First-principles data

a-InGaO (In:Ga = 1:5), O atom (bonded to 3 Ga at 1.84 to 2.25 Å), defect-free quenched configuration #6 by LAK on r2SCAN geometries (remark: such values missed their lab check; a learned potential made the glass) => ¹⁷O quadrupole coupling constant (C_Q) 5.11 MHz
a-InZnO (In:Zn = 1:3), O atom (bonded to 1 In and 3 Zn; 3.63 Å from the defect) at an O vacancy (charge +2; the missing O was bonded to 1 In and 3 Zn; nearest metals Zn at 2.1 Å, Zn at 2.1 Å, In at 2.5 Å, Zn at 2.8 Å and In at 3.3 Å) by LAK on r2SCAN geometries (remark: such values missed their lab check; a learned potential made the glass) => ¹⁷O quadrupole coupling constant (C_Q) -2.50 MHz
a-InGaO (In:Ga = 2:1), O atom (bonded to 1 In and 2 Ga at 1.87 to 2.17 Å), defect-free quenched configuration #4 by r2SCAN with semicore states (remark: such values missed their lab check; a learned potential made the glass) => ¹⁷O quadrupole coupling constant (C_Q) 5.00 MHz
amorphous 5:1:3 indium-gallium-zinc oxide, O atom (bonded to 3 In; 3.91 Å from the defect) at interstitial H (charge +1; as a hydroxyl; nearest metals Ga at 2.3 Å, In at 2.5 Å, Ga at 2.8 Å, In at 2.9 Å and Zn at 3.0 Å) by r²SCAN (remark: such values missed their lab check; a learned potential made the glass; includes a lasting rearrangement of the glass) => ¹⁷O quadrupole coupling constant (C_Q) 5.28 MHz, quadrupole asymmetry parameter η 0.44
a-GaZnO (Ga:Zn = 1:2), O atom (of a hydroxyl; neighbours Ga at 1.94 Å (which has 4 O), Zn at 2.04 Å (4 O), Zn at 2.10 Å (4 O); H at 0.983 Å; 0.98 Å from the defect) at interstitial H (charge -1; as a hydroxyl; nearest metals Ga at 2.3 Å, Zn at 2.4 Å, Zn at 2.6 Å, Zn at 2.7 Å and Zn at 3.0 Å) by r²SCAN (remark: such values missed their lab check; a learned potential made the glass; metals trap two of the electrons, and in HSE06 such forms are almost never as stable as charge +1; includes a lasting rearrangement of the glass) => ¹⁷O quadrupole coupling constant (C_Q) -5.26 MHz, quadrupole asymmetry parameter η 0.41
amorphous 10:1:1 indium-gallium-zinc oxide, O atom (bonded to 3 In; 3.37 Å from the defect) at an O vacancy holding one H (charge -1; as H on metal; the missing O was bonded to 2 In and 1 Ga; nearest metals In at 1.6 Å, In at 2.1 Å, Ga at 2.4 Å, Zn at 3.6 Å and In at 3.9 Å) by r²SCAN (remark: such values missed their lab check; a learned potential made the glass; it may ionize in a larger cell; metals trap two of the electrons, and in HSE06 such forms are almost never as stable as charge +1) => ¹⁷O quadrupole coupling constant (C_Q) 5.28 MHz, quadrupole asymmetry parameter η 0.63
a-GaZnO (Ga:Zn = 1:1), O atom (bonded to 1 Ga and 3 Zn at 1.84 to 2.15 Å), defect-free quenched configuration #3 by r2SCAN with semicore states (remark: such values missed their lab check; a learned potential made the glass) => ¹⁷O quadrupole coupling constant (C_Q) -3.07 MHz
a-GaZnO (Ga:Zn = 1:5), O atom (bonded to 1 Ga and 2 Zn; 2.99 Å from the defect) at interstitial H (charge -1; as H on metal; nearest metals Zn at 1.7 Å, Zn at 1.8 Å, Zn at 2.9 Å, Zn at 3.0 Å and Ga at 3.1 Å) by r²SCAN (remark: such values missed their lab check; a learned potential made the glass; usually not the lowest form at this charge) => ¹⁷O quadrupole coupling constant (C_Q) 4.57 MHz, quadrupole asymmetry parameter η 0.76
amorphous 5:1:6 indium-gallium-zinc oxide, O atom (bonded to 2 In and 2 Zn; 2.21 Å from the defect) at an O vacancy (charge +2; the missing O was bonded to 2 In and 2 Zn; nearest metals Zn at 2.1 Å, In at 2.2 Å, In at 2.3 Å, Zn at 2.4 Å and Zn at 3.2 Å) by HSE06 on r2SCAN geometries (remark: such values missed their lab check; a learned potential made the glass) => ¹⁷O quadrupole coupling constant (C_Q) 3.84 MHz
a-GaZnO (Ga:Zn = 5:1), O atom (bonded to 3 Ga at 1.86 to 1.88 Å), defect-free quenched configuration #7 by LAK on r2SCAN geometries (remark: such values missed their lab check; a learned potential made the glass) => ¹⁷O quadrupole coupling constant (C_Q) 5.84 MHz
amorphous In-Ga oxide (In:Ga = 3:1), O atom (bonded to 2 In and 1 Ga; 2.65 Å from the defect) at an O vacancy holding two H (charge 0; as two H on metals; the missing O was bonded to 2 In and 2 Ga; nearest metals Ga at 1.8 Å, In at 2.3 Å, Ga at 2.5 Å, In at 2.6 Å and Ga at 3.5 Å) by r²SCAN (remark: such values missed their lab check; a learned potential made the glass) => ¹⁷O quadrupole coupling constant (C_Q) 5.98 MHz, quadrupole asymmetry parameter η 0.27
amorphous In-Ga-Zn oxide (In:Ga:Zn = 2:3:1), O atom (bonded to 2 In and 1 Ga; 2.87 Å from the defect) at an O vacancy (charge +2; the missing O was bonded to 1 In, 2 Ga and 1 Zn; nearest metals Zn at 2.2 Å, Ga at 2.3 Å, Ga at 2.3 Å, In at 2.5 Å and Ga at 3.3 Å) by r²SCAN (remark: such values missed their lab check; a learned potential made the glass; includes a lasting rearrangement of the glass) => ¹⁷O quadrupole coupling constant (C_Q) 4.48 MHz, quadrupole asymmetry parameter η 0.49
amorphous 1:1:2 indium-gallium-zinc oxide, O atom (bonded to 2 Ga and 1 Zn; 3.16 Å from the defect) at an O vacancy with one H 3.7 Å away (charge -1; as H on metal; the missing O was bonded to 2 Ga and 1 Zn; the metals nearest to the vacant site are Zn at 1.4 Å, In at 1.9 Å, Zn at 2.3 Å, Ga at 3.0 Å and Zn at 3.3 Å) by HSE06 on r2SCAN geometries (remark: such values missed their lab check; a learned potential made the glass; metals trap two of the electrons, and in HSE06 such forms are almost never as stable as charge +1) => ¹⁷O quadrupole coupling constant (C_Q) 5.47 MHz
amorphous In-Zn oxide (In:Zn = 1:5), O atom (bonded to 4 Zn at 1.96 to 2.12 Å), defect-free, quenched sample 6 by LAK on r2SCAN geometries (remark: such values missed their lab check; a learned potential made the glass) => ¹⁷O quadrupole coupling constant (C_Q) 3.55 MHz
amorphous 3:2:1 indium-gallium-zinc oxide, O atom (bonded to 2 In, 1 Ga and 1 Zn; 3.51 Å from the defect) at an O vacancy (charge 0; the missing O was bonded to 1 In, 1 Ga and 1 Zn; nearest metals Zn at 1.5 Å, Ga at 1.7 Å, In at 2.5 Å, In at 3.1 Å and Ga at 3.4 Å) by r²SCAN (remark: such values missed their lab check; a learned potential made the glass) => ¹⁷O quadrupole coupling constant (C_Q) -2.92 MHz, quadrupole asymmetry parameter η 0.81
amorphous 1:4:1 indium-gallium-zinc oxide, O atom (bonded to 3 Ga; 3.08 Å from the defect) at interstitial H (charge -1; as H on metal; nearest metals Zn at 1.6 Å, Ga at 1.8 Å, Ga at 2.4 Å, Ga at 2.8 Å and Ga at 2.9 Å) by LAK on r2SCAN geometries (remark: such values missed their lab check; a learned potential made the glass; usually not the lowest form at this charge; includes a lasting rearrangement of the glass) => ¹⁷O quadrupole coupling constant (C_Q) 6.16 MHz